Ti4Pt (R-3m) by HSE06 -> computed electronic band gap 0.00 eV
InGaAlP3 (P3m1) by M06-2X -> computed electronic band gap 4.16 eV
GaCl (C2/m), +2.4% shear strain between [100] and [010] by r2SCAN+rVV10 -> computed electronic band gap 0.74 eV
ZnBiI (Cmcm), +1.6% uniaxial strain along [001] by r2SCAN+D3(BJ)-ATM (remark: doubtful: the gap is so narrow that the bands may be crossed or inverted) -> computed electronic band gap 0.08 eV
Al3InPAsSb2 (Amm2) by HSE06 -> computed electronic band gap 1.14 eV
TiNbS (P4/nmm) by rVV10 -> computed electronic band gap 0.00 eV
GaAlN2 (R-3m), +0.8% uniaxial strain along [11-20] by GLLB-SC -> computed electronic band gap 4.15 eV
Pd2LiSn (Fm-3m) by r2SCAN+rVV10 -> computed electronic band gap 0.00 eV
Sc3ZnAlIn (I4/mmm) by WC -> computed electronic band gap 0.00 eV
AlB2-type ScB2, +0.8% biaxial strain in the (0001) plane by r²SCAN -> computed electronic band gap 0.00 eV; vs measured: unstrained ScB2 (P6/mmm): band gap 0 eV (a metal, no gap)
AgCu (P63/mmc) by HSE06 -> computed electronic band gap 0.00 eV
ordered Mg0.6Zn0.2Cd0.2 (Imm2), at 0.5 GPa by HSE06 -> computed electronic band gap 0.00 eV
Zr4Nb3 (I4/mmm), on the lattice of Ta4Nb3 by HSE06 -> computed electronic band gap 0.00 eV
Ti6N (Cmmm) by WC -> computed electronic band gap 0.00 eV
CuAl (P4/mmm) by HSE03 -> computed electronic band gap 0.00 eV; vs measured: CuAl (C2/m): band gap 0 eV (metallic, no gap)
K2TaRuO6 (Fm-3m) by LDA -> computed electronic band gap 0.00 eV